First-principles data

When a Hf atom (bonded to 4 N, and to O of the surface) of intact adsorbed Hf(NEtMe)4 on hydroxylated monoclinic HfO2(-111), with 2.3 terminal OH, 2.3 bridging OH and 2.3 H2O per nm² (coverage 0.76 per nm²) is calculated with r²SCAN ΔSCF on r²SCAN+rVV10 geometries (remark: not checked against measurements; at best metastable, as a reacted form is lower; a bond of the surface opens; less sure for a transition metal in a compound), the core-level Hf 4f7/2 binding-energy shift (relative to Hf bonded to 4 N in gaseous Hf(NEtMe)4) is 0.04 eV, the initial-state part of the Hf 4f7/2 shift (relative to Hf bonded to 4 N in gaseous Hf(NEtMe)4) is 0.94 eV and the final-state (screening) part of the Hf 4f7/2 shift (relative to Hf bonded to 4 N in gaseous Hf(NEtMe)4) is -0.90 eV.